First-principles data

A C atom (in a molecule with no bond to the surface; bonded to H, 2 C and Ru; C-C 1.43 to 1.51 Å, C-Ru 2.24 Å; one of 2 alike) of intact adsorbed tricarbonyl(1,3-cyclohexadiene)ruthenium on Al2O3 (amorphous, 7.2 surface OH per nm²) (surface coverage 0.90 nm⁻²) was studied in r2SCAN ΔSCF on r2SCAN+rVV10 geometries (remark: its lab check passed, but had no case like this; one small patch, and a learned potential made the glass; the surface is metastable, as it has a lower form), where its core-level C 1s binding energy (from the vacuum level of the adsorbate-free surface, calibrated to one measured line) equals 289.89 eV.
Within r2SCAN ΔSCF on r2SCAN+rVV10 geometries, a C atom (bonded to 3 H and Al; C-Al 1.95 Å) of intact adsorbed AlMe3 on HfO2(001) (monoclinic, clean surface) (surface coverage 0.95 nm⁻²) (remark: its lab check passed, but had no case like this; the surface is metastable, as it has a lower form; at best metastable, as a reacted form is lower) is found to have a core-level C 1s binding energy (from the vacuum level of the adsorbate-free surface, calibrated to one measured line) of 288.45 eV.
A C atom (in C3H9OSi; bonded to 3 H and Si) of the adsorbed product of the step O-H* + SiHMe(OEt)2 → O-SiHMe(OEt)* + EtOH on SiO2 (amorphous, 4.1 surface OH per nm²) (surface coverage 0.69 nm⁻²) was studied in HSE06 ΔSCF on r2SCAN+rVV10 geometries (remark: its lab check passed, but had no case like this; one small patch, and a learned potential made the glass; the surface is metastable, as it has a lower form; the product may have lower forms), where its core-level C 1s binding energy (from the vacuum level of the adsorbate-free surface, calibrated to one measured line) equals 290.01 eV.